Simulation summary

1. BiSn, (001)-oriented slab, approximately 10 Å thick, with Zn on the outermost Sn sites: DFT (PBEsol) mean distance to the nearest neighbour 2.996 Å, height between the outermost atoms 6.579 Å, distance from a replaced site to the nearest atom of the rest of the film 2.768 Å
2. TiSi(110) slab (Fm-3m), film thickness 7.2 Å: DFT (PBE) mean distance to the nearest neighbour 2.518 Å, distance between the film's outermost nuclei 5.910 Å, shortest distance between two atoms 2.465 Å
3. CuAgI2 (P21/m), two-dimensional crystal, number of layers: 1: PBE+D3(BJ) mean distance to the nearest neighbour 2.718 Å, lattice constant b 8.514 Å
4. PdNiGe2 (P21/m), (010) surface, 3.6 Å film: DFT (PBE) mean distance to the nearest neighbour 2.379 Å, distance between the film's outermost nuclei 2.968 Å, shortest distance between two atoms 2.326 Å
5. RuRhCo2 (P4/mmm), (110) surface, 3.7 Å film: DFT (PBE) mean distance to the nearest neighbour 2.457 Å, distance between the film's outermost nuclei 1.971 Å, shortest distance between two atoms 2.443 Å
6. TaGe2, (0001)-oriented slab, approximately 9 Å thick, with As on the outermost Ge sites: DFT (PBEsol) mean distance to the nearest neighbour 2.637 Å, height between the outermost atoms 7.120 Å, distance from a replaced site to the nearest atom of the rest of the film 2.745 Å
7. hexagonal InGaO3 (P63/mmc), (10-10) surface, 5.8 Å film: DFT (PBEsol) mean distance to the nearest neighbour 1.957 Å, distance between the film's outermost nuclei 4.772 Å, shortest distance between two atoms 1.820 Å
8. TaYO4(100) slab (I-4m2), film thickness 6.0 Å: DFT (PBE) mean distance to the nearest neighbour 1.983 Å, distance between the film's outermost nuclei 5.338 Å, shortest distance between two atoms 1.848 Å
9. NiPd(10-10) slab (R-3m), film thickness 3.8 Å: DFT (PBEsol) mean distance to the nearest neighbour 2.451 Å, distance between the film's outermost nuclei 2.779 Å, shortest distance between two atoms 2.333 Å
10. ordered GaSe0.5S0.5 (R3m), two-dimensional crystal, number of layers: 1: PBE+D3(BJ) mean distance to the nearest neighbour 2.420 Å, height between the outermost atoms 4.750 Å, lattice constant a 3.692 Å
11. ordered AlP0.5As0.5(11-20) slab (R3m), film thickness 5.9 Å: DFT (PBEsol) mean distance to the nearest neighbour 2.369 Å, distance between the film's outermost nuclei 4.492 Å, shortest distance between two atoms 2.323 Å
12. Ga3PAs2(100) slab (Imm2), film thickness 4.0 Å: DFT (PBEsol) mean distance to the nearest neighbour 2.337 Å, distance between the film's outermost nuclei 2.587 Å, shortest distance between two atoms 2.289 Å